Within r2SCAN+rVV10, a C atom (in C4H8O; bonded to H, O and C, and to C of the surface) of reacted butanal (turned into C5H11O (with CH3 from the slab, on Si)) on α-cristobalite SiO₂ (101) with a trimethylsiloxy grafting density of 2.4 nm⁻² and a surface OH density of 2.4 nm⁻² (coverage 0.61 per nm²) (remark: one of several forms of this termination; other products may be lower) is found to have a d_C-H of 1.10 Å, a d_C-O of 1.43 Å, a bonded C–C distance of 1.52 Å, a bond length from adsorbate C to surface C of 1.52 Å and a vertical position with respect to the top non-H surface atom prior to adsorption of 0.0 Å.